DFT results

[r2SCAN+U] Mg2HfVO6 [P1]: saturation magnetisation μ_0M_s = 0.11 T
[r2SCAN+U] manganese uranium plutonium oxide (Mn2UPuO8) [Cmmm]: saturation magnetisation μ_0M_s = 0.92 T, spin polarisation at the Fermi level = 100 %